First-principles data

* isolated neutral Si–Ar atom pair, lowest-energy state found, separate α and β spatial orbitals: scalar-relativistic CCSD(T) (remark: unlike r2SCAN's) number of unpaired electrons (nα − nβ) at r = 0.45 Å 2, number of unpaired electrons (nα − nβ) at r = 0.5 Å 2, number of unpaired electrons (nα − nβ) at r = 0.6 Å 2, number of unpaired electrons (nα − nβ) at r = 0.7 Å 2, number of unpaired electrons (nα − nβ) at r = 0.8 Å 2
* (2×2)-O/Ru(0001) (0.25 ML, hcp hollow), Sn atom (bonded to O of the surface) of reacted SnCl4 (split into Cl3Sn (on O and Ru) and Cl (on Ru)), 0.99 nm⁻² coverage: RPBE ΔSCF on r2SCAN+rVV10 geometries (remark: its lab check passed, but had no case like this; its calibration, in a metal, may not carry over; other products may be lower) binding energy of the Sn 3d5/2 photoemission line (zero at the Fermi level, calibrated using one measured line) 486.49 eV
* polar o-ZrO₂ with 18.8% of the cations replaced by Sc and 4.69% of the O sites left vacant as compensation, fully relaxed, single Zr₂₆Sc₆O₆₁ SQS: PBEsol (remark: not checked against measurements; a more distorted form of the stress-free polar phase is lower) lattice parameter a 5.192 angstrom, unit-cell edge b 5.047 angstrom, unit-cell edge c 5.095 angstrom
* fragmentation of surface-bound SiH₂N(C(CH₃)(NCH(CH₃)₂))(CH(CH₃)₂) into the adsorbates N,N'-diisopropylacetamidinate and SiH₂ on the cobalt/silicon-terminated (110) face of CoSi₂, iPr-amd: N,N'-diisopropylacetamidinate: rev-vdW-DF2 (remark: the barrier may be too low, as DFT didn't follow the whole path) r(N···Si) of the scissile bond in the transition structure 2.25 angstrom, magnitude of the imaginary frequency at the transition state in the rigid-slab approximation 121 cm-1, net Bader charge of the adsorbate at the transition state -0.43 e, zero-point vibrational energy correction to the forward reaction barrier -0.04 eV
* reaction Mo(Cp)* → Mo* + (Cp)* on Mo(110) precovered with 10.7 O per nm², cell cross-section 1.12 nm^2: r2SCAN+rVV10//rev-vdW-DF2 (remark: the same calculation in rev-vdW-DF2 missed its lab check on clean surfaces' barriers; the layer has a lower arrangement that the search missed; the saddle has no imaginary mode on a rigid slab; the layer rearranges into a higher form than its reference, and a lower one may exist; DFT didn't follow the whole path) Ea from the adsorbed reactant 2.84 eV
* nickel monoaluminide in No. 221, isolated 0.61 nm thick (110) slab, thickness: 3 atomic layers, top-side adsorbate: ordered F at 8.6 atoms/nm², temperature: 300 K, transport direction: [11̄0]: RPBE on rescaled r2SCAN geometries (remark: not checked against measurements) ballistic electrical conductance per unit transverse length 6.94 G₀/nm, ballistic conductance per unit cross-sectional area 0.870 ×10¹⁵ S/m², area-normalized ballistic conductance relative to bulk 0.872, CRTA conductivity divided by the bulk value at identical τ 0.701, fraction of the adsorbate-free film's ballistic conductance along the same lattice direction 0.988
* gaseous SiMe3⁺, singlet, cation of: trimethylsilyl radical: ωB97X-D3(BJ) energy of zero-point vibrations 2.983 eV
* surface reaction CH₂C_ads → CH₂_ads + C_ads at the Al/Sc-terminated (111) surface of Al₃Sc: harmonic transition-state theory on r2SCAN+rVV10//rev-vdW-DF2 (remark: the same calculation in rev-vdW-DF2 missed its lab check on barriers; an adsorbed atom has sunk below the surface) lg(k_rev/s⁻¹) at 300 °C, site-normalised, unit coverages -6.8
* a-Al₂O₃ (7.2 OH/nm²), reaction [C2H5S2]* + MoO2Cl2 → Cl* + [C2H5S2]MoO2Cl at a full inhibitor layer of 1,2-ethanedithiol (bound by ethanedithiol + OH* → C2H5S2* + H2O; 2.7 per nm²), less one molecule per cell,, 1.11 nm² supercell, gas pressure 10 Pa: transition-state theory on r2SCAN+rVV10 (remark: not checked against measurements; one patch of a glass that a learned potential made; the slab has a lower form; with estimated vibrations) log10 of the net rate per site in s⁻¹ at 250 °C, ignoring competing reactions 3.9, log10 of the net rate per site in s⁻¹ at 400 °C, ignoring competing reactions 3.0, log10 of the net rate per site in s⁻¹ at 550 °C, ignoring competing reactions 2.2
* ligand substitution reaction [Ru(H₂O)₆]³⁺ + CH₄N₂O → [Ru(CH₄N₂O)(H₂O)₅]³⁺ + H₂O in water, ligand, in any protonation state: urea: PBE0-D3(BJ)/SMD//B3LYP-D4 with no outer waters (remark: the same calculation in ωB97M-V/SMD missed its lab check; the method's mean absolute error on like measurements is 8.8 log units) log stability constant (log₁₀ K) at 25 °C 4.2
* silicon in No. 227, ordered alloy formed by replacing 1 out of every 16 Si atoms with Ti, Si₁₅Ti (F4̄3m), uncharged cell, stretched in the [111] direction with all other strains free to relax: HSE06 on r2SCAN geometries (remark: not checked against measurements; a rough estimate, from a coarse k-mesh; earlier instabilities weren't tested) ideal tensile strength (ITS) estimate at the critical strain from r2SCAN 19.3 GPa
* tantalum metal in No. 229, gold on the tantalum sublattice at the γus configuration for (110) slip by 1/2[11̄1]: PBEsol on r2SCAN geometries (remark: not checked against measurements) segregation energy at the site closest to the fault plane (negative = bound) 0.133 eV, ΔE_seg (most favorable site near the fault, negative = segregation favored) 0.049 eV